Calculated properties

MoNi9Ti2 (P4/mmm)
functional: r2SCAN
DOS at the Fermi level: 0.64 per eV per atom

HgPuI3 (P-1)
functional: r2SCAN+rVV10
average electron effective mass: 24.00 m_0